Computed values

compound	space group	case	functional	remark	specific surface energy [J/m^2]
Sc4Zr3Pt8	Pm-3m	(111) surface	r2SCAN meta-GGA	-	1.35
(20-1)-oriented PbGe12Si11O48 surface	C2, monoclinic	-	r2SCAN meta-GGA	perhaps lowered by a distortion	1.05
(230)-oriented MgAl2SiP4 surface	Pmn21, orthorhombic	-	r2SCAN meta-GGA	-	0.87
La-Pd-Sn compound LaPd2Sn	Pmma, orthorhombic	(001) face	r2SCAN meta-GGA	-	0.61
Ge31MoAsTe7Se24	Cm	(20-1) surface	r²SCAN+rVV10	-	0.38
Mg2TlSn2As5 (magnesium thallium tin arsenide)	P1, triclinic	(101) face	r²SCAN+rVV10	may be polar	0.78
(110)-oriented CsCl-type TiFe surface	-	ISPIN = 1	r2SCAN meta-GGA	-	2.95
Rb2GeCl4	Pnma	(011) surface	r²SCAN+rVV10	-	0.26
MgCdS2	Pna21	(010) surface	r2SCAN meta-GGA	-	0.54
(SF6)(F2)	R-3	(10-14) surface	r²SCAN+rVV10	perhaps lowered by a distortion	0.07
MgS (magnesium sulfide)	Cm, monoclinic	(010) face	r2SCAN meta-GGA	-	0.48
La4Te3 (lanthanum telluride)	I-43d, cubic	(310) face	r²SCAN+rVV10	-	0.90
Th3P4 (thorium phosphide)	I-43d, cubic	(611) face	r2SCAN meta-GGA	may be polar	1.31
Sc-Fe-Os-Al compound ScFeOs2Al2	P-3m1, trigonal	(10-11) face	r2SCAN meta-GGA	-	2.13
HfZnSi	Pnma	(210) surface	r2SCAN meta-GGA	-	1.42
(10-16)-oriented SrCaLaCu2ZnSi3 surface	P63mc, hexagonal	-	r2SCAN meta-GGA	-	1.04
(2-1-12)-oriented CaTi6C3O6 surface	P-31m, trigonal	-	r2SCAN meta-GGA	-	1.10
Ba2La3Pd9P7 (barium lanthanum palladium phosphide)	P-6, hexagonal	(12-31) face	r²SCAN+rVV10	-	1.07
(012)-oriented GdGa18B5N24 surface	P1, triclinic	-	r2SCAN meta-GGA	-	1.50
(11-20)-oriented SrLaScGeO6 surface	R3, rhombohedral	-	r2SCAN meta-GGA	-	1.28
V-Ga-Al compound VGaAl2	I-4m2, tetragonal	(101) face	r²SCAN+rVV10	-	2.08
(011)-oriented Sb2SeBr4 surface	P1, triclinic	-	r²SCAN+rVV10	-	0.23
MgCd2BeS4 (magnesium cadmium beryllium sulfide)	C2221, orthorhombic	(111) face	r2SCAN meta-GGA	-	0.47
BiO(NO3)	Aem2	(100) surface	r²SCAN+rVV10	-	0.17
Tl3NbS4 (thallium niobium sulfide)	Pnma, orthorhombic	(001) face	r²SCAN+rVV10	-	0.32
Ti3SbN	Pm-3m	(100) surface	r2SCAN meta-GGA	-	1.23
SrYPd6B	F-43m	(110) surface	r2SCAN meta-GGA	-	1.35
GaAlP2 (gallium aluminum phosphide)	R3m, rhombohedral	(10-11) face	r2SCAN meta-GGA	may be polar	1.25
Ba3SrTi4O12 (barium strontium titanium oxide)	I4mm, tetragonal	(211) face	r2SCAN meta-GGA	-	1.03
(221)-oriented delta-NiIn surface	Pm-3m, cubic	ISPIN = 1	r2SCAN meta-GGA	-	1.19
Ta-Pt compound TaPt3	P21/m, monoclinic	(100) face	r2SCAN meta-GGA	-	2.04
(100)-oriented Li2MgSiTe4 surface	I-4, tetragonal	-	r²SCAN+rVV10	-	0.50